{"compound": "Sm2Mo2C3", "space_group": "C2/m", "method": "DFT-HSE06", "mean density of states in a window of roughly ±0.2 eV centred on EF [states/eV per atom]": 0.408, "near-EF spin polarization [%]": 25.66, "largest single-site spin moment (m_max) [μB]": 5.066}
{"compound": "tetragonal LaMn2BSi2", "space_group": "P4/mmm", "method": "DFT (LDA)", "mean density of states in a window of roughly ±0.4 eV centred on EF [states/eV per atom]": 0.701, "near-EF spin polarization [%]": -11.62, "largest single-site spin moment (m_max) [μB]": 0.432}
{"compound": "trigonal NaLi2LaP2 (11-20)", "space_group": "P-3m1", "system": "10.7 Å film", "method": "LDA (VWN)", "remark": "doubtful: it includes the strain energy of another functional's geometry", "surface energy σ [J/m²]": 1.02}
{"compound": "orthorhombic RbHg2InTe4", "space_group": "I222", "method": "PET-MAD-S 1.6 (machine-learned potential)", "remark": "without LO-TO splitting", "highest Γ-point phonon frequency [1/cm]": 196}
{"compound": "tetragonal Sc5Pd4Zn", "space_group": "P4/mmm", "system": "neutral missing Pd atom (site 2 of 2), 40-atom cell, from the pure elements", "method": "SOGGA", "remark": "doubtful: it includes the strain energy of another functional's geometry", "defect formation enthalpy ΔHf [eV]": 2.43}
{"compound": "Pd8CuIn2", "system": "film, in (100) orientation,, about 13 Å thick (on the ordered crystal's own axes)", "method": "SG4", "mean density of states in a window of roughly ±0.2 eV centred on EF [states/eV per atom]": 0.604}
{"compound": "monoclinic Gd2Cl3 (gadolinium sesquichloride)", "space_group": "C2/m", "method": "DFT-r2SCAN", "calculated widest gap in the density of states around EF [eV]": 0.448, "calculated E_gap (HOMO-LUMO) [eV]": 0.448, "experiment": "band gap = 0.85 eV (from slope of log resistivity vs 1/T, resistivity versus temperature)"}
{"compound": "Ti4Co", "space_group": "I4/m", "system": "(100) surface, 14.0 Å film", "method": "BLYP", "mean density of states in a window of roughly ±0.2 eV centred on EF [states/eV per atom]": 1.375}
{"compound": "2H-YCuO2", "system": "Cu-site Ir, 25% Ir", "method": "DFT (LDA)", "remark": "doubtful: the moment doesn't fit the electron count, so bands are partly filled on this k-mesh", "net spin magnetisation per cell [μB]": 1.156, "largest single-site spin moment (m_max) [μB]": 0.990}
{"compound": "triclinic Sn2PbSi3C4Ge2", "space_group": "P1", "method": "DFT (LDA)", "mean density of states in a window of roughly ±0.4 eV centred on EF [states/eV per atom]": 0.209}
{"compound": "orthorhombic In3AlAs2Sb2", "space_group": "Pmm2", "method": "DFT-HSE06", "calculated widest gap in the density of states around EF [eV]": 0.511, "calculated E_gap (HOMO-LUMO) [eV]": 0.511}
{"compound": "tetradymite-type Sb2SeTe2", "space_group": "R-3m", "system": "Sb-site Al, 1 in 14", "method": "r²SCAN+rVV10", "substitutional energy [eV]": -1.04}